Calculated properties

When a Cl atom (bonded to Hf; one of 2 alike) of intact adsorbed HfCl4 on amine-functionalized monoclinic HfO₂(001) bearing 3.8 bridging NH₂ and 3.8 bridging OH groups per square nanometer (surface coverage 0.95 nm⁻²) is calculated with r2SCAN+rVV10 (remark: the surface is metastable, as it has a lower form), the bond distance R(Cl–Hf) is 2.36 Å and the height h above the top non-H atom of the adsorbate-free slab is 3.2 Å.

We ran r2SCAN on r2SCAN+rVV10 geometries on a surface O atom (bonded to H and 3 Zn; 0.1 Å above the adsorbate-free surface's top heavy atom) beside intact adsorbed iPrOH on hydroxylated wurtzite ZnO(0001) (5.6 bridging OH/nm²) (surface coverage 0.92 nm⁻²) (remark: the slab has an unscreened polarization field; at best metastable, as a reacted form is lower; a bond of the surface opens) and found that its Bader atomic charge q(O) in the electronic ground state is -1.30 e and its O Bader charge (core-hole state, incl. hole charge) is -0.86 e.

We ran rev-vdW-DF2 on an ordered monolayer of the alkyne C10H18 (Si-H* + R-C≡CH → Si-CH=CHR*, R = octyl) on Si(110), with one H on each top Si atom (3.19 molecules per nm², 2 per cell) (remark: not checked against measurements) and found that its reaction energy per molecule relative to the uncoated surface and gas-phase molecules (negative = favorable) is -2.63 eV and its monolayer formation energy per unit area from the uncoated surface and the gas (negative if favourable) is -8.4 eV/nm².

When the band of the bend of OH bonded to Si (mixed with the Si-O stretch of OH bonded to Si; motion of the slab's own bonds; the higher in wavenumber of 2 such; 2 modes per cell) at the reacting site before the step Al-O-H* + HfCl4 → Al-O-HfCl3* + HCl (earlier: AlMe3 monomer binds at O-H and loses Me as CH4, then H2O replaces the grafted group's Me with OH, releasing CH4 (twice)) on α-cristobalite SiO₂(101) surface with 4.9 single silanol groups per nm² (in-plane cell area of 1.6 nm²) is calculated with DFT-PBEsol (remark: not checked against measurements; rough, from few k-points), the absolute IR intensity A per cell (E ∥ surface, both directions summed) is 200 km/mol.

We ran RPBE//rev-vdW-DF2 on the reaction Ir(Me-amd)(CO)2* → Ir(Me-amd)(CO)* + CO* on Ir(111) precovered with 23.0 B per nm² (1.61 nm² cell, Me-amd: N,N'-dimethylacetamidinate) (remark: the layer has a lower arrangement that the search missed; the surface itself rearranges; the search may have missed a lower arrangement of the layer; the path may rise further; only an estimate, as no saddle converged) and found that its Ea,app (from the gas-phase reactant) is -1.25 eV.

When Pd on Ta's site in ferroelectric LiTaO3 (space group R3c) (with the pure elements as reservoirs) is calculated with rev-vdW-DF2 with HSE06 band edges (remark: not checked against measurements), the E_form (EF at midgap) is 9.62 eV and the favored charge state for the Fermi level at the gap center is -1 e.

We ran rev-vdW-DF2 on atomic Cl on the Sc-terminated ScSi(010) surface (axes c < a < b, 1.7 Cl atoms/nm², most stable site) and found that its ν_min(Cl) (lowest of 3 modes, fixed host) is 75 cm⁻¹, its Cl vib. freq. (fixed host, 2nd highest of 3 modes) is 89 cm⁻¹ and its Cl vib. freq. (fixed host, max. of 3 modes) is 203 cm⁻¹.

When a C atom (in C2H5Zn; bonded to 3 H and C) of the adsorbed product of the step O-H* + ZnEt2 → O-ZnEt* + C2H6 on (2×1)-reconstructed Ge(100) surface with one Ge–OH and one Ge–H per dimer, all Ge–OH on the same side of the row (surface coverage 0.78 nm⁻²) is calculated with r2SCAN ΔSCF on r2SCAN+rVV10 geometries (remark: not checked against measurements; the product may have lower forms), the shift in C 1s core-electron binding energy from that of C bonded to 3 H and C in gas-phase ZnEt2 is -0.97 eV, the initial-state part of the C 1s shift (relative to C bonded to 3 H and C in gaseous ZnEt2) is 0.30 eV and the final-state contribution to the C 1s core-level binding-energy shift relative to C bonded to 3 H and C in gas-phase ZnEt2 is -1.27 eV.

We ran transition-state theory on RPBE with PBEsol's prefactor on one Ta adatom at the A step of Pt(111), the step with a square microfacet (remark: the same calculation in r2SCAN+rVV10 missed its lab check on barriers; the adatom is metastable, as it's lower once it enters or rearranges the surface) and found that its single-path hop rate of a step-attached adatom along the step foot at 25 °C is 0.00032 s⁻¹, its single-path hop rate of a step-attached adatom along the step foot at 100 °C is 0.53 s⁻¹, its single-path hop rate of a step-attached adatom along the step foot at 250 °C is 2500 s⁻¹ and its single-path hop rate of a step-attached adatom along the step foot at 400 °C is 270000 s⁻¹.

When the removal of one surface atom as ZrBr4(g) on structurally rearranged, initially clean (001) face of monoclinic ZrO₂ that has adsorbed 5.6 HBr molecules per square nanometer (surface area of 1.07 nm² per cell) is calculated with HSE06//r2SCAN+rVV10 (remark: not checked against measurements; a rebuilt layer, which a real surface needn't reach; an upper bound), the lowest removal energy found among the sites, with any ligands supplied by the surface is 2.15 eV.

When a surface O atom (bonded to 4 La; 3.4 Å below the adsorbate-free surface's top heavy atom) beside reacted SiCl4 (split into Cl3Si (on O) and Cl (on La)) on hydroxylated hexagonal La2O3(0001), with 10.0 OH per nm² (coverage 0.83 per nm²) is calculated with HSE06 ΔSCF on r2SCAN+rVV10 geometries (remark: its lab check passed, but had no case like this; one of several forms of this termination; the surface is metastable, as it has a lower form; other products may be lower; a little less sure, as it converged slowly), the O 1s binding energy (referenced to the vacuum level of the adsorbate-free surface, calibrated to one measured line) is 531.50 eV.

We ran PBEsol on HSE06 geometries on the Mg-O pair (Mg_Si–Oᵢ) in beta-N₄Si₃ (space group P6₃/m, No. 176) (charge -1, spin 1/2, about Cs symmetry, nucleus: O with 1 N at 1.34 Å and 1 Mg at 2.25 Å, part of the defect and with the most spin) and found that its ¹⁷O Fermi contact term is -17.7 MHz, its ¹⁷O anisotropic hfi parameter (A∥ − a)/2 is -81.8 MHz, its ¹⁷O NQCC is 14.7 MHz and its atomic spin population (Voronoi partitioning) is 0.486 electrons.

When an O atom (bonded to 3 In and 1 Zn; 3.83 Å from the defect) at interstitial H (charge -1; as a hydroxyl; nearest metals In at 2.4 Å, In at 2.6 Å, Zn at 2.7 Å, Zn at 2.7 Å and In at 2.8 Å) in amorphous InZnO_x (In/Zn = 2/1) is calculated with HSE06 on r2SCAN geometries (remark: such values missed their lab check; a learned potential made the glass; it may ionize in a larger cell; metals trap two of the electrons, and in HSE06 such forms are almost never as stable as charge +1), the nuclear quadrupole coupling constant C_Q of ¹⁷O is 2.20 MHz.

We ran ωB97M-V//ωB97X-D3(BJ) on the reactant complex of the gas-phase ligand exchange Ru(MeCp)2 + AlCl3 → Ru(MeCp)Cl + Al(MeCp)Cl2 (singlet) (remark: not checked against measurements) and found that its enthalpy minus the summed enthalpies of the isolated reactants, all at 298 K is -69.8 kJ mol⁻¹.

We ran DFT (r2SCAN) on an In atom (bonded to 5 O and 1 H; to 6 O without the defect; 2.02 Å from the defect) at an O vacancy holding one H (charge -1; as H on metal; the missing O was bonded to 1 In, 1 Ga and 1 Zn; nearest metals Ga at 1.7 Å, In at 2.0 Å, Zn at 2.2 Å, Ga at 3.2 Å and Ga at 3.7 Å) in amorphous phase of In-Ga-Zn-O with 1:4:1 cation stoichiometry (remark: not checked against measurements; a learned potential made the glass; metals trap two of the electrons, and in HSE06 such forms are almost never as stable as charge +1; without the cell's charged background, about 0.2 eV higher per unit of positive charge; with the core hole its sign may differ) and found that its initial-state ΔBE(In 1s) vs. the In mean in the defect-free film is 0.53 eV and its defect-induced initial-state shift in the In 1s binding energy of the same atom is 0.51 eV.

When an ordered monolayer of the carboxylic acid C12H22O2 (R-COOH → RCOO* + H*, R = undec-10-enyl, H* on a surface anion) on bare (101) surface of anatase TiO₂ (molecules packed at 3.45 per nm², 2 to a cell) is calculated with rev-vdW-DF2 (remark: this kind of calculation missed its lab check; such tilts were far too large), the tail tilt ⟨θ⟩ from the surface normal is 50.5 deg.

When Re impurity in MoN (space group Pnma, No. 62) (element-rich limits at μi = μi(pure element) or where a vacancy formation energy reaches zero, other compounds neglected) is calculated with PBEsol on r2SCAN geometries (remark: the same calculation in r2SCAN missed its lab check; the perfect host can distort, which makes this less sure; this route is in doubt), the equilibrium activation energy Q for diffusion via Mo vacancies in the Mo-rich limit, measured from its lowest-energy site is 3.95 eV and the equilibrium activation energy for diffusion by the Mo vacancy mechanism, relative to its most stable site (N-rich limit) is 2.88 eV.

When diffusion of interstitial Fe in α-quartz GeO₂ (path: the lowest for long-range travel along one line, charge +2) is calculated with DFT (r2SCAN) (remark: a rival form or path lies close; not checked against measurements), the migration volume ΔVm = ∂Em/∂P is 5.9 Å3.

When an Ag atom occupying a Mg lattice site (Ag_Mg) in MgO (charge +1, spin 1, about Oh symmetry) is calculated with DD-PBE0 on HSE06 geometries, the total silver spin population is 0.81 electrons, the total magnesium spin population is 0.00 electrons and the total oxygen spin population is 1.19 electrons.

When an ordered monolayer of the thiol C8H18S (R-SH → RS* + ½ H2, R = octyl) on bare Re(0001) (4.36 molecules per nm², 2 per cell) is calculated with r2SCAN+rVV10 on rev-vdW-DF2 geometries (remark: this kind of calculation missed its lab check; such changes were mostly too negative), the work function shift ΔΦ on coating is -1.97 eV.

When a Ga atom (bonded to 4 O; 3.20 Å from the defect) at an O vacancy holding one H (charge +1; as H on metal; the missing O was bonded to 2 In and 1 Ga; nearest metals In at 2.0 Å, Ga at 2.0 Å, In at 2.1 Å, Ga at 3.2 Å and Zn at 3.6 Å) in amorphous phase of In-Ga-Zn-O with 2:1:2 cation stoichiometry is calculated with DFT (r2SCAN) (remark: such values missed their lab check; a learned potential made the glass; includes a lasting rearrangement of the glass), the ⁷¹Ga C_Q is 31.0 MHz and the electric field gradient asymmetry parameter is 0.41.

We ran optB86b-vdW on r2SCAN geometries on Zr impurity in Hf (space group P6₃/mmc, No. 194) (remark: the same calculation in r2SCAN missed its lab check on differences between solutes) and found that its equilibrium activation energy for diffusion by the vacancy mechanism, relative to its most stable site is 3.22 eV.

When a Ga atom (bonded to 5 O; 3.27 Å from the defect) at an O vacancy holding two H (charge 0; as two H on metals; the missing O was bonded to 3 Ga; nearest metals Ga at 1.9 Å, Ga at 2.1 Å, Ga at 2.6 Å, Ga at 3.0 Å and Ga at 3.4 Å) in amorphous Ga-Zn oxide (Ga:Zn = 5:1) is calculated with DFT (r2SCAN) (remark: such values missed their lab check; a learned potential made the glass), the ⁷¹Ga C_Q is -16.7 MHz and the electric field gradient asymmetry parameter is 0.43.

We ran HSE06 on r2SCAN geometries on an O atom (bonded to 1 In and 2 Ga at 1.85 to 2.16 Å) in amorphous phase of In-Ga-Zn-O with 2:3:1 cation stoichiometry (quenched sample no. 7, free of defects) (remark: such values missed their lab check; a learned potential made the glass) and found that its nuclear quadrupole coupling constant C_Q of ¹⁷O is 5.66 MHz.